Simulation summary

DFT (r2SCAN) predicts that the Ca-Y-Rh compound CaYRh₂ in P4/mmm has a formation energy of -0.6 eV/atom. r²SCAN+D3(BJ) gives TaSe2 in R-3m (+2% biaxial strain in the (0001) plane) a cell parameter a of 3.549 Å, a c-axis length of 19.07 Å, a D_calc of 8.119 g/cm3, a mean nearest-neighbour (NN) spacing of 2.602 Å, a minimum first-shell coordination distance d_min of Se of 2.602 Å and a longest Se bond length in the first coordination shell of 2.602 Å. In the lab, unstrained TaSe2 (3R, R-3m) shows a = 3.428, c = 19.1 Å (phase reported at Ta excess x 0.03-0.25). In the lab, unstrained TaSe2 (CdCl2 type, R-3m) shows a density of 8.593 g/cm³ (powder, X-ray density). hybrid DFT (HSE06) gives CaMnF₆ (calcium manganese fluoride) in R-3 (remark: doubtful: two programs disagree under PBEsol) a V/N of 16 Å³/atom. DFT (LDA) gives the Mo-Ru-Co compound MoRu₂Co in P4/mmm a density of states within about 0.2 eV of the Fermi energy of 0.864 states/eV per atom and an avg. Fermi velocity v_F of 4.250 10⁵ m/s. PET-OMat-S (machine-learned potential) predicts that La₂NiInC (lanthanum nickel indium carbide) in P4/mmm (remark: without LO-TO splitting) has a highest phonon wavenumber at q = 0 (without LO–TO splitting) of 704 cm^-1. HSE06+D3(BJ) gives SnBr₂I₂ in C2/c a formation energy of -0.9 eV/atom. rSCAN gives HgAlTeI in P3m1 a calculated direct gap E_g,dir of 2.295 eV. rMS-RPBEl predicts that RhNi3Al4 in Im-3m has a V/N of 12 Å³/atom. DFT-PBEsol gives Fr₂GeCl₄ in I4/mmm a lowest zone-center optical phonon frequency (negative if imaginary) of -106.0 cm^-1, an orientationally averaged electronic relative permittivity ε_r,∞ of 4.274 and a long-wavelength refractive index n_∞ averaged over polarisation directions of 2.067. DFT (r2SCAN) gives K₄ZnSb₂ (potassium zinc antimonide) in R-3m a V/N of 43 Å³/atom. DFT (r2SCAN) gives SrVNO2 in P4mm a formation energy of -2.4 eV/atom. DFT (r2SCAN) predicts that HfZr2C3 in P3m1 (+0.8% biaxial strain in the (0001) plane) has a lowest zone-center optical phonon frequency (negative if imaginary) of 80.97 cm^-1. DFT (r2SCAN) gives CaZn₃S₂Se₂ in R3m a m_e* of 0.19 m0. RPA@r²SCAN gives the Ta-Mo-Ni compound TaMo₃Ni₂ in Fmm2 a formation energy of 0.0 eV/atom. MACE-MPA-0 (machine-learned potential) predicts that Mg2Y in P6/mmm has a lowest zone-center optical phonon frequency (negative if imaginary) of 86.55 cm^-1. HISS gives CaCuSb (calcium copper antimonide) in P6₃/mmc a lowest zone-center optical phonon frequency (negative if imaginary) of 63.12 cm^-1. DFT (r2SCAN) gives SrLaPSe in R3m (+0.8% biaxial strain in the (0001) plane) a strain energy of 1.257 meV/atom and a mean in-plane stress σ_∥ (positive = tensile) of 0.844 GPa. hybrid DFT (HSE06) gives Ti₆HfSiC₄ in P-6m2 a lowest zone-center optical phonon frequency (negative if imaginary) of 49.83 cm^-1. DFT-PBEsol gives the Mo-Cu compound MoCu₂ in P6/mmm (remark: without LO-TO splitting) a highest phonon wavenumber at q = 0 (without LO–TO splitting) of 259 cm^-1. DFT-PBEsol predicts that the Ti-Ta-Nb compound TiTaNb in P3m1 has a cell parameter a of 4.592 Å, a c-axis length of 2.827 Å, a D_calc of 10.35 g/cm3 and a mean nearest-neighbour (NN) spacing of 2.780 Å. hybrid DFT (HSE06) gives MgHfN₂ (magnesium hafnium nitride) in I-42d a calculated bandgap energy of 3.6 eV. DFT-PBEsol gives La₄S₄TeSe in C2/m a V/N of 33 Å³/atom. PET-MAD-S 1.6 (machine-learned potential) predicts that TiZr₂N (titanium zirconium nitride) in Immm (on the lattice of HfZr2N) has a lowest zone-center optical phonon frequency (negative if imaginary) of 148.2 cm^-1. DFT (LDA) predicts that Mg4GaSn in P4/mmm has a formation energy of -0.1 eV/atom.